{"formula": "HfTiNb2N4", "sg": "Pmm2", "xc": "optB88-vdW", "theoretical band gap Eg [eV]": 0.00}
{"formula": "Br1 Cr1 O1", "case": "two-dimensional (2D) nanosheet", "xc": "GGA-PBEsol", "magnetization M [μB/atom]": 1.00}
{"formula": "Ga1 In1 O2", "sg": "P63/mmc", "case": "at the lattice parameters of InAlO2", "xc": "HSE", "theoretical band gap Eg [eV]": 0.00}
{"formula": "Na2Li2TeSe", "sg": "R3m", "xc": "GGA-PBEsol", "second-order elastic constant C33 [GPa]": 40.83, "second-order elastic constant C44 [GPa]": 13.15}
{"formula": "CoPbGe2O7", "sg": "Cmcm", "xc": "r²SCAN", "maximum site-projected spin moment [μ_B]": 3.090}
{"formula": "C5 Si4 Sn1", "sg": "P3m1", "case": "under uniaxial strain of +4.5% in the [11-20] direction", "xc": "GFN1-xTB (tight binding)", "hole conductivity effective mass (directional harmonic mean) [mₑ]": 1.051, "strain energy [meV/atom]": 23.68, "uniaxial tensile stress (negative in compression) [GPa]": 14.16}
{"formula": "Hf2TiSe6", "sg": "Immm", "xc": "GGA-PBE", "enthalpy of formation [eV per atom]": -0.86}
{"formula": "NiGa2S2Se2", "sg": "C2", "xc": "GGA-PBEsol", "V/N [A^3/atom]": 21.0}